amorphous InGaZnO₄ cooled from the melt at 270 K/ps, O atom (neighbours Zn at 1.96 Å (which has 4 O), Zn at 2.04 Å (4 O), In at 2.14 Å (5 O), In at 2.31 Å (4 O); 5.13 Å from the defect) at an O vacancy holding one H (charge 0; as H on metal; the missing O was bonded to 2 In and 1 Ga; nearest metals Ga at 1.7 Å, In at 2.3 Å, In at 3.3 Å, Ga at 3.5 Å and Zn at 3.7 Å)
functional: HSE06 on r2SCAN geometries
remark: a learned potential made the glass; this form is never the stable one in HSE06
net s spin on the atom (in its PAW sphere): 0.010 electrons
net p spin on the atom (in its PAW sphere): 0.066 electrons